DFT results

## oxygen vacancy (V_O) close to the interface between amorphous Al2O3 and amorphous SiO2, within a-Al2O3, 4.4 Å beyond interface 1, first shell of 3 Al
HSE results
remark: one site in one model
net spin moment (charge state +1): 1 μB
shortest distance across the vacancy, Al-Al (charge state +1): 3.08 Å
largest Hirshfeld spin of one atom, on Al (charge state +1): 0.35 μB

## a single Ru adatom on Ru(0001), with a full layer of H in fcc hollows
RPBE results
remark: the same calculation in r2SCAN+rVV10 missed its lab check on metal adatoms; the adatom is metastable, as it's lower once it enters or rearranges the surface; functionals disagree on its spin
adsorption energy from the free atom (negative if bound): -3.433 eV

## aqueous-phase [MoO2(H2PO4)2(H2O)2], distorted octahedral, singlet, ligand bound by 2 phosphoryl O, protonated at phosphoryl O ×4; ligand, in any protonation state: phosphate
ωB97M-V/SMD//B3LYP-D4 with no outer waters results
lowest Wiberg bond order from Mo to the ligand's phosphoryl O: 0.56
highest Wiberg bond order from Mo to the ligand's phosphoryl O: 0.58
lowest Wiberg bond order from Mo to oxo: 1.82
highest Wiberg bond order from Mo to oxo: 1.84
lowest Wiberg bond order from Mo to water: 0.15
highest Wiberg bond order from Mo to water: 0.22

## amorphous indium-zinc oxide (1:3 In:Zn), O atom (bonded to 4 Zn; 3.17 Å from the defect) at interstitial H (charge -1; as a hydroxyl; nearest metals In at 2.3 Å, Zn at 2.4 Å, Zn at 2.6 Å, In at 2.7 Å and Zn at 2.7 Å)
r²SCAN results
remark: such values missed their lab check; a learned potential made the glass; it may ionize in a larger cell; metals trap two of the electrons, and in HSE06 such forms are almost never as stable as charge +1
quadrupole coupling C_Q of ¹⁷O: -1.46 MHz
field-gradient asymmetry η: 0.42

## the gas-phase dissociation RhF⁺ → Rh⁺ + F
ωB97M-V//ωB97X-D3(BJ) results
remark: not checked against measurements; an atom's spin-orbit lowering may be too small
dissociation energy at 0 K: 2.17 eV

## clean TiN(100), reaction MoCl5 → MoCl4* + Cl* at a full inhibitor layer of butanethiol (bound by BuSH → C4H9S* + ½ H2; 5.6 per nm²), A = 1.78 nm² per cell
r²SCAN+rVV10 results
remark: other bonds change too; the inhibitors move aside, over an unknown barrier; the reference layer relaxed to a lower form
reacting Mo-Cl distance at the transition state: 3.17 Å
reacting Cl-Ti distance at the transition state: 2.69 Å

## the gas-phase reaction SiMe(NMe2)3 + H2O → Si(NMe2)3(OH) + CH4
transition-state theory on PBE0-D3(BJ) results
remark: not checked against measurements; the barrier from the reactants' complex may be much higher
log10 of the rate per molecule in s⁻¹ under 100 Pa of the co-reactant (200 °C): -20.1
log10 of the rate per molecule in s⁻¹ under 100 Pa of the co-reactant (300 °C): -16.3
log10 of the rate per molecule in s⁻¹ under 100 Pa of the co-reactant (400 °C): -13.6

## 4H-SiC (P63mc), Al on Si's site next to a vacancy of C, 4H polytype, charge -2, spin 1/2, on the hexagonal site of Si and the quasi-cubic site of C, about Cs symmetry, nucleus: Al with 3 C at 2.05 to 2.11 Å and 1 Si at 2.64 Å, part of the defect, 2.74 Å from the atom with the most spin
PBEsol on HSE06 geometries results
quadrupole coupling eQVzz/h of ²⁷Al: 8.67 MHz
net spin on the atom (in its Voronoi cell): 0.091 electrons

## gaseous MoF3(NH2)⁻, quartet, anion of: amidotrifluoromolybdenum
ωB97X-D3(BJ) results
largest F-Mo-N angle: 137 degrees

## amorphous Al2O3 with 7.2 OH per 100 Å² of surface, reaction O-H* + SiPh(OMe)3 → O-SiPh(OMe)2* + MeOH (SiPh(OMe)3 = trimethoxy(phenyl)silane), A = 2.22 nm² per cell
r²SCAN+rVV10 results
remark: one patch of a glass that a learned potential made; the slab has a lower form
length of the new Si-O bond in the product: 1.63 Å

## SiH(NMe2)3 adsorbed on bare Ti(0001), associative (non-dissociative) adsorption at 0.84 nm⁻²
r²SCAN+rVV10 results
remark: the slab's magnetism is unchecked; the slab's magnetism is probably much exaggerated; at best metastable, as a reacted form is lower in r2SCAN+rVV10
work function change on adsorption: -1.41 eV
magnitude of the adsorbate's Hirshfeld spin moment: 0.85 μB

## clean (111) surface of copper, reaction SiMe2(NMe2)2 → SiMe2(NMe2)* + NMe2* (SiMe2(NMe2)2 = bis(dimethylamino)dimethylsilane), A = 0.88 nm² per cell
rev-vdW-DF2//r²SCAN+rVV10 results
remark: not checked against measurements
reaction energy (from the separated reactants to the adsorbed products): -0.02 eV

## amorphous In-Ga oxide (In:Ga = 1:5), O atom (bonded to 2 In and 2 Ga; 2.47 Å from the defect) at interstitial H (charge -1; as H on metal; nearest metals Ga at 1.6 Å, Ga at 2.0 Å, Ga at 2.4 Å, In at 3.1 Å and Ga at 3.2 Å)
r²SCAN results
remark: not checked against measurements; a learned potential made the glass; usually not the lowest form at this charge; without the cell's charged background, about 0.2 eV higher per unit of positive charge; with the core hole its sign may differ
initial-state O 1s binding-energy shift (relative to its element's mean in the defect-free film): -0.12 eV
initial-state O 1s binding-energy shift (relative to the same atom without the defect): -0.10 eV

## gas-phase reaction WHBr3 → WBr2 + HBr
PBE0-D3(BJ) results
remark: not checked against measurements; a ground state's spin is unsure
reaction enthalpy at 298 K: 274.7 kJ/mol
reaction entropy at 298 K and 1 bar: 150 J/(mol K)

## cubic BN, P(B) defect, uncharged
GGA-PBEsol results
remark: from a small supercell, whose images affect the defect strongly
distance from P to N (the nearest N): 1.66 Å
stretching force constant between P and N (the nearest N): 23.4 eV/Å²
distance from P to N (the 2nd to 3rd nearest N): 1.67 Å
stretching force constant between P and N (the 2nd to 3rd nearest N): 20.9 eV/Å²
distance from P to N (the 4th nearest N): 1.84 Å
stretching force constant between P and N (the 4th nearest N): 3.3 eV/Å²

## gas-phase reaction Si(CH3)3(OC(CH3)(CHC(CH3)(O))) → Hacac + Si(CH2)(CH3)2, Hacac: acetylacetone (enol)
transition-state theory on PBE0-D3(BJ) with Lindemann falloff results
remark: the same calculation in ωB97M-V missed its lab check on main-group rates
log10 of the rate constant in s⁻¹ (300 °C, in 100 Pa of N2): -13.3

## bare W(110) versus amorphous SiO2 with 4.1 OH per nm², initial uptake of (cyclopentadienyl)tris(dimethylamido)hafnium after the inhibitor (dimethylamino)trimethylsilane (100 Pa; a layer with a one-molecule gap in each cell wherever it stays), precursor at 10 Pa
transition-state theory on optB88-vdW//r²SCAN+rVV10 (no better than guessing on published processes) results
remark: r2SCAN+rVV10 missed its lab check on sticking probabilities; first steps on ideal surfaces, not a film's selectivity; one patch of a glass that a learned potential made; the slab has a lower form; this approach missed its lab check on selectivity; uptake on SiO2 is rough; uptake on W(110) may be too high
log10 of the uptake rate on W(110) over that on SiO2 (150 °C): 0.0
log10 of the uptake rate on W(110) over that on SiO2 (250 °C): -0.3

## amorphous InGaZnO4 (a-InGaZnO4), O atom (bonded to 1 In, 1 Ga and 1 Zn; 3.83 Å from the defect) at an O vacancy (charge +2; the missing O was bonded to 2 Ga and 1 Zn; nearest metals Ga at 2.3 Å, Zn at 2.4 Å, Ga at 2.4 Å, Ga at 3.1 Å and In at 3.5 Å)
LAK on r²SCAN geometries results
remark: such values missed their lab check; a learned potential made the glass
quadrupole coupling C_Q of ¹⁷O: 4.78 MHz

## gas-phase reaction MoCp(allyl)(CO)2 → MoCp(allyl)(CO) + CO
a collision-limit estimate on PBE0-D3(BJ) results
remark: not checked against measurements; a ground state's spin is unsure
log10 of an upper bound on the high-pressure rate constant in s⁻¹ (200 °C): -6.0
log10 of an upper bound on the high-pressure rate constant in s⁻¹ (300 °C): -1.7
log10 of an upper bound on the high-pressure rate constant in s⁻¹ (400 °C): 1.3

## reaction SbO2Cl⁺(g) → SbO2(g) + Cl⁺(g)
ωB97M-V//ωB97X-D3(BJ) results
remark: not checked against measurements
dissociation energy at 0 K: 4.52 eV

## rhodium cluster (n = 4) on a bare RuAl(110) substrate, most favorable adsorption geometry found, cluster unreacted with the surface
RPBE results
remark: the same calculation in r2SCAN+rVV10 missed its lab check; a larger cell may hold a lower, longer shape
binding energy per atom against isolated adatoms (positive if bound): 0.24 eV
energy to detach one atom as an isolated adatom: 0.10 eV
energy per atom relative to the bulk metal: 0.42 eV
binding energy per atom against free atoms (positive if bound): 4.57 eV
energy to split into adsorbed clusters of 2 and 2 atoms: 0.38 eV

## hydroxylated rutile SnO2(110), with 4.7 terminal OH and 4.7 bridging OH per nm², Mo atom (in ClMoO2; bonded to 2 O and Cl, and to O of the surface) of the adsorbed product of the step O-H* + MoO2Cl2 → O-MoO2Cl* + HCl, coverage 0.78 per nm²
r²SCAN ΔSCF on r²SCAN+rVV10 geometries results
remark: its lab check passed, but had no case like this; its calibration, in a metal, may not carry over; the product may have lower forms; less sure, as electrons probably drifted into a level that the hole pulls down; functionals disagree widely; less sure for a transition metal in a compound
core-level Mo 3d5/2 binding energy (from the vacuum level of the adsorbate-free surface, calibrated to one measured line): 237.56 eV

## dissociative attachment process e + GeHF3 → H + GeF3⁻ in the gas phase
r²SCAN-D4//ωB97X-D3(BJ) results
remark: not checked against measurements
thermochemical threshold energy at 0 K: -0.15 eV

## gas-phase abstraction Rh(C2H4)2(acac) + CH3 → Rh(CH3C(O)CHC(CH2)O)(C2H4)2 + CH4, acac: acetylacetonate
ωB97M-V//ωB97X-D3(BJ) results
Eckart tunneling factor at the highest transition state (100 °C): 7.6
Eckart tunneling factor at the highest transition state (200 °C): 3.3
Eckart tunneling factor at the highest transition state (300 °C): 2.2
Eckart tunneling factor at the highest transition state (400 °C): 1.8